Computed values

## CHC(CF3)O on Rh(100)
RPBE//rev-vdW-DF2 results
remark: the same calculation in rev-vdW-DF2 missed its lab check
formation energy relative to CH4(g), H2O(g), HF(g) and H2(g): 6.10 eV

## Al vacancy near the interface of Si3N4 on polar Al0.25Ga0.75N surfaces, 5.8 Å into the Al0.25Ga0.75N from interface 1, the metal face, (0001), of Al0.25Ga0.75N against Si3N4, at a site bonded to 4 N, Fermi level at the VBM of Al0.25Ga0.75N, against fcc Al
r2SCAN results
remark: one site in one model; not checked against measurements
E_f (q = 0): 9.33 eV
E_f (q = -1): 10.39 eV
E_f (q = -2): 11.82 eV
E_f (q = -3): 13.65 eV

## interstitial O near the interfaces of HfO2 over SiO2 on Si(110), 3.3 Å into the Si from interface 1, the upper (110) face of Si against SiO2, bonded to 2 Si at charge 0, Fermi level at the VBM of Si, against O2 molecules
r2SCAN results
remark: one site in one model; not checked against measurements
E_f (q = 0): -3.00 eV

## SiH3SiH2SiH2 adsorbed on Si-terminated CoSi2(111) precovered with 2.7 Me-amd per nm², 1.49 nm² cell, Me-amd: N,N'-dimethylacetamidinate
rev-vdW-DF2 results
remark: this method missed its lab check on clean surfaces; the layer has a lower arrangement that the search missed
formation energy ΔEf with respect to gaseous SiH4 and H2: -0.89 eV